Simulation summary

Compound; Space group; System; Functional; Result
LaTaNi2Si2; No. 194; (0001)-oriented surface, NSP calculation; r2SCAN meta-GGA; surface energy 1.4 J/m2
Sr3NTe; Pm-3m; (211) surface; r2SCAN meta-GGA; work function φ 2.5 eV
SnMoAs22Te12Se24; P1; -; r2SCAN+rVV10; bulk modulus 27 GPa
LiSr4BiTe3; No. 59; (012)-oriented surface; r2SCAN meta-GGA; surface energy 0.5 J/m2